Crystal; System; Theory; Remark; Mo 3d5/2 core-level binding energy shift ΔEB referenced to Mo coordinated by O and 4 Cl in the free MoOCl4 molecule [eV]; ΔEFS(Mo 3d5/2) relative to Mo bonded to O and 4 Cl in gaseous MoOCl4 [eV]
bare TiO2 anatase (101) surface; Mo atom (bonded to O and 4 Cl, and to O of the surface) of intact adsorbed MoOCl4, adsorbed at a surface density of 0.86 × 10¹⁴ per cm²; r2SCAN ΔSCF on r2SCAN+rVV10 geometries; "not checked against measurements; partly dissociated, with a bond stretched by over 18%; at best metastable, as a reacted form is lower; less sure, as electrons probably drifted into a level that the hole pulls down; less sure for a transition metal in a compound"; -1.75; -1.56